First-principles data

## NiMn2Fe2Se5 (C2)
r2SCAN meta-GGA results
density: 4.93 g/cm³
energy above competing phases: 75 meV/atom
cohesive energy: 3.84 eV/atom
states at Fermi level: 0.14 per eV per atom

## MnBO₃ (Pnma, no. 62)
DFT (PBE) results
density: 3.99 g/cm³
energy above competing phases: 67 meV/atom
cohesive energy: 5.84 eV/atom
states at Fermi level: 0.22 per eV per atom

## K₂HfS₃ (Cmc2₁, no. 36)
DFT (PBE) results
density: 3.31 g/cm³
energy above competing phases: -179 meV/atom
cohesive energy: 4.39 eV/atom

## TlAgSe (Pnma, no. 62)
r2SCAN meta-GGA results
density: 8.74 g/cm³
energy above competing phases: -10 meV/atom
cohesive energy: 2.81 eV/atom
experiment: density = 8.93 g/cm³ (TiNiSi type, X-ray diffraction)